DFT results

orthorhombic AlBaGeSr in Amm2 | PBEsol | density of states within about 0.2 eV of the Fermi energy 0.641 states/eV per atom | ⟨vF⟩ 2.461 10⁵ m/s | G_VRH 19.72 GPa | Young's modulus E in the Hill approximation 48.62 GPa | unscreened plasma energy averaged over polarisation directions 1.944 eV | ρ0λ averaged over transport directions 39.29 10⁻¹⁶ Ω m²
hexagonal Rh5W in P-62m | HISS | density of states within about 0.2 eV of the Fermi energy 0.623 states/eV per atom
tetragonal AgBaSi6 in P4/mmm | r2SCAN (remark: doubtful) | density of states within about 0.2 eV of the Fermi energy 0.306 states/eV per atom
orthorhombic La2Ni2Rh in Immm | r2SCAN | density of states within about 0.2 eV of the Fermi energy 0.805 states/eV per atom | unscreened plasma energy averaged over polarisation directions 3.342 eV | ρ0λ averaged over transport directions 15.23 10⁻¹⁶ Ω m²
orthorhombic AuSr2 in Pnnm, +2.4% biaxial strain in the (010) plane, other dimensions held | HSE06 | density of states within about 0.2 eV of the Fermi energy 0.557 states/eV per atom | strain energy 6.209 meV atom⁻¹ | mean in-plane stress σ∥ (positive = tensile) 0.939 GPa
ScSnTe in P4/nmm, at 2 GPa | LDA | density of states within about 0.2 eV of the Fermi energy 0.482 states/eV per atom
Ga3AlN2As2 in R3m | MS-B86bl | density of states within about 0.2 eV of the Fermi energy 0.119 states/eV per atom
gold (Au), +1.5% uniaxial strain along [001] | HISS | density of states within about 0.2 eV of the Fermi energy 0.222 states/eV per atom | ⟨vF⟩ 17.28 10⁵ m/s | strain energy 0.743 meV atom⁻¹ | uniaxial stress σ (positive in tension) 0.622 GPa
NbVFe in Imma, -2.4% biaxial strain in the (010) plane | MS0 | density of states within about 0.2 eV of the Fermi energy 0.865 states/eV per atom
PtTe2 in P-3m1, -1% uniaxial strain along [11-20] | HSE06 | density of states within about 0.2 eV of the Fermi energy 0.311 states/eV per atom | ⟨vF⟩ 5.353 10⁵ m/s | strain energy 0.953 meV atom⁻¹ | uniaxial stress σ (positive in tension) -1.171 GPa
W2GaC in R3m | LDA (VWN) | density of states within about 0.2 eV of the Fermi energy 0.634 states/eV per atom | ⟨vF⟩ 4.303 10⁵ m/s
orthorhombic CHf4N3 in Cmmm, on the lattice of Ti4CN3 | vdW-DF3-opt2 | density of states within about 0.2 eV of the Fermi energy 0.225 states/eV per atom
Heusler InNi2Ti | LDA | density of states within about 0.2 eV of the Fermi energy 0.879 states/eV per atom | ⟨vF⟩ 2.894 10⁵ m/s
Sn4PbGeSi2 in Cm, +1.5% biaxial strain in the (001) plane | HSE06 | density of states within about 0.2 eV of the Fermi energy 0.042 states/eV per atom | strain energy 3.727 meV atom⁻¹ | mean in-plane stress σ∥ (positive = tensile) 1.308 GPa
MnSi2 in P6422, on the lattice of VSi2 | LDA+SOC | density of states within about 0.2 eV of the Fermi energy 0.489 states/eV per atom | highest spin magnetic moment among all atomic sites 1.057 μ_B | maximum magnitude of the site-projected orbital moment 0.007 μ_B
rhombohedral Cu2Pt3 in R-3m, at 12 GPa | HSE06 (remark: doubtful: the average over energy may be far from the value at the Fermi level itself, and can even change the other way) | density of states within about 0.2 eV of the Fermi energy 0.466 states/eV per atom